crystal	symmetry	system	method	remark	result
Tb3CuSiSe7	P63	Co-on-Cu substitution (Co_{Cu})	DD-RSH-CAM	4f levels left out	transition level above valence band (+1/0) 2.26 eV; transition level below conduction band (+1/0) 0.29 eV
NiV2Te2O10(101) surface	P-1	terminated by half a plane of Te, with O beneath, from the bulk band edges	r2SCAN+U	-	electron affinity 4.75 eV
ordered Ga0.5Al0.5P	I-42d	H interstitial (H_{i})	r2SCAN with HSE06 band edges	-	emission width at 300 K (electron capture at charge 0) 0.57 eV
Al2(B3O7)(OH)	Pnma	(100) facet, terminated by H (out of O3H), with O, 2 Al, 2 O, 3 O (out of O3H) and 2 O beneath, from the bulk band edges	HSE06	-	ionization energy 8.18 eV
M-type GdTaO4(010) surface	-	terminated by 2 O, with Gd beneath, from the bulk band edges	HSE06	-	ionization energy 8.45 eV
MnCo4Al5(100) surface	P4/mmm	MnCo4-terminated, with 5 Al beneath and, on the other side, terminated by 5 Al, with MnCo4 beneath	r2SCAN	-	mean surface energy 2.58 J/m²; mean tensile surface stress averaged over directions 2.2 N/m
WOBr4	I4	O antisite on the Br site (O_{Br}), in equilibrium with the phases into which the crystal would decompose	r2SCAN+rVV10 with HSE06 band edges	-	formation energy with Fermi level at valence band top (charge +1) 1.44 eV; formation energy with Fermi level at valence band top (charge 0) 1.85 eV; formation energy with Fermi level at valence band top (charge -1) 2.85 eV
CoNi3Si4	P21/m	dilute limit of Rh doping	r2SCAN	it replaces Co	heat of solution at saturation 0.05 eV; change of volume 5.4 Å³ per solute atom
cubic perovskite SrFeO3	Pm-3m	(210) surface, ending in half a plane of SrO over FeO2	r2SCAN	-	tensile surface stress averaged over directions 0.3 N/m
Sr2Ge3O8	C2/m	(100) surface, ending in Sr over O, from the bulk band edges	HSE06	-	ionization energy 3.41 eV
CeSnAsN	R-3m	-	r2SCAN+rVV10	-	exfoliation energy 30.6 meV/Å²; exfoliation energy 52 meV/atom; exfoliation energy from a better stacking 39.8 meV/Å²
Cs2Ac2ZrSe6	C2/m	N-on-Se substitution (N_{Se}), site 4i at 0.23 0 0.31	r2SCAN+rVV10 with HSE06 band edges	-	transition level above valence band (+2/+1) 0.30 eV; transition level below conduction band (+2/+1) 2.38 eV; transition level above valence band (0/-1) 0.73 eV; transition level below conduction band (0/-1) 1.95 eV
Au2Al	Pnnm	(100) surface, ending in 2 Au over Au, 2 Au and 2 Al	r2SCAN	-	outer atoms move out from slab middle (Au) 0.18 Å
Mg2PN3	Cmc21	Al on Mg's site, in the growth that favours it most	r2SCAN with HSE06 band edges	further charges may be stable	formation energy with Fermi level at valence band top (charge +1) -1.67 eV
Sc0.2In1.8Si2O7	C2/m	random alloy	HSE06	-	computed band gap with spin-orbit coupling 4.89 eV; computed least direct gap 4.91 eV; computed gap bowing 0.40 eV
ScZrTi2As2	I4mm	(101) surface, ending in Ti over Zr and, on the other side, ending in Sc over As	r2SCAN	-	mean surface energy 1.91 J/m²; mean tensile surface stress averaged over directions 1.6 N/m
BaBi2B4O10	P21/c	(001) surface, ending in O over BO3, BiO, BaBi, O, B, 2 B, O, O, 2 O, 2 O, O, O, 2 B, B, O and BaBi2O	r2SCAN	-	tensile surface stress averaged over directions 0.8 N/m
CaAlSiN3	P21	(001) surface, ending in 2 N over AlSi	r2SCAN	-	surface energy 2.74 J/m²
BaZnMo2O8(10-12) surface	P-3m1	terminated by half a plane of O, with half a plane of O and MoO2 beneath, from the bulk band edges	r2SCAN	-	ionization energy 7.72 eV
monoclinic GeP	-	S-on-P substitution (S_{P}), site 4i at 0.04 0 0.33	r2SCAN+rVV10 with HSE06 band edges	further charges may be stable	transition level above valence band (+1/-1) 0.71 eV; transition level below conduction band (+1/-1) 0.40 eV
ZnSe	F-43m	Ta migration by the interstitial mechanism, zinc-blende, charge +2, unpaired electrons: 3	r2SCAN	If the spin changes on the way, to 1 unpaired electrons, the barrier in r2SCAN could be as low as 1.30 eV	migration barrier (in all three dimensions) 1.67 eV
ordered In0.75Ga0.25N	Cm	Si-on-Ga substitution (Si_{Ga}), in equilibrium with the phases into which the crystal would decompose	r2SCAN with HSE06 band edges	further charges may be stable; Its formation energy is below zero at every Fermi level, so either the crystal takes up this defect in bulk, or a competing phase that would limit it isn't listed	formation energy with Fermi level in mid gap -0.62 eV
Sr3P6O6N8	P-3	Si on N's site, site 6g at 0.03 0.33 0.39	r2SCAN with HSE06 band edges	-	emission width at 300 K (hole capture at charge -1) 0.64 eV
Ni(VO)2(PO4)2(010) surface	P21/c	O-terminated, with V beneath and, on the other side, P-terminated, with NiO4 beneath	r2SCAN+U	-	mean surface energy 1.33 J/m²; mean tensile surface stress averaged over directions 0.8 N/m
Sr2YTaO6	I4/m	(110) surface, ending in O over 2 Sr, from the bulk band edges	HSE06	-	ionization energy 5.50 eV
3C-SiC	-	B-vacancy pair (B_{Si}–V_{C})	r2SCAN	-	binding energy (positive if they attract) (B_Si(-1) + v_C(+2) → B_Si–v_C(+1)) 2.31 eV
GaVO4	Cmcm	N-on-O substitution (N_{O}), site 8g at 0.23 0.98 0.25	r2SCAN with HSE06 band edges	further charges may be stable	emission width at 300 K (electron capture at charge 0) 0.61 eV
SrSnO3	Cmcm	interstitial Sn, in the growth that favours it most	r2SCAN with HSE06 band edges	further charges may be stable	formation energy with Fermi level in mid gap 3.92 eV
SrPb2O2Cl2	C2/m	-	r2SCAN+rVV10	-	volume 23.8 Å³ per atom
LaRh3(01-12) surface	R-3m	terminated by 3 Rh, with La beneath	r2SCAN	-	tensile surface stress averaged over directions 2.3 N/m
MgInAlTe4	I-4	N-on-Te substitution (N_{Te})	r2SCAN+rVV10 with HSE06 band edges	further charges may be stable	emission width at 300 K (electron capture at charge 0) 0.30 eV
2H-VS2	P63/mmc	(0001) surface, ending in S over V	r2SCAN+rVV10	-	surface energy 0.19 J/m²